First-principles data

Within DFT (r2SCAN), LaMn2O5Ra (Pmc21, orthorhombic) is found to have a formation energy from the elements of -2.68 eV per atom.
α-NaFeO2-type HfN2Sr was studied in r2SCAN+rVV10, where its V/N equals 14.2 A^3/atom.